Computed values

At the PBEsol+DMFT level, a neutral Ru vacancy (14-fold site) in Ru2CoNi2Al3 (R3m) (32-atom cell) shows a maximum dynamically screened moment of a d shell in the paramagnetic state of 1.737 μB and a largest instantaneous d-shell moment m_inst of 1.952 μB.
According to r²SCAN, SrCaCu4Al6 (P6/mmm, #191) has an energy relative to the composition-weighted average of SrCu2Al3 and CaCu2Al3 in their P6/mmm forms of 2.533 meV per atom.
According to r²SCAN, the (11-20) surface of nickel monoaluminide (NiAl) (P3m1, #156) (4.1 Å slab) (remark: doubtful: it includes the strain energy of another functional's geometry) has a surface energy σ of 1.83 J/m2.
At the PBEsol level, Sb substituting for Bi in Sc4GeCBi (P21/m) (1 in 4) shows a substitution energy of -0.58 eV.
According to HSE06, the half-Heusler ScNiBi (110) surface (10.9 Å slab) has a conduction band minimum below the vacuum level of 3.54 eV.
According to MS1, Si_V (12-fold site) in V5Se4 (I4/m, #87) (1/15 substitution) (remark: doubtful: it includes the strain energy of another functional's geometry) has a substitution energy of 1.40 eV.
According to HSE06, CaAl2S2Se2 (Cccm, #66) has a cell length a of 6.095 Å, a lattice parameter b of 10.35 Å and a cell length c of 10.54 Å.
According to PET-OMat-S (machine-learned potential), Va_Ir^{0} in WMoIrRh (Pmmm, #47) (32-atom supercell, elemental reference states) has a formation enthalpy of 3.69 eV.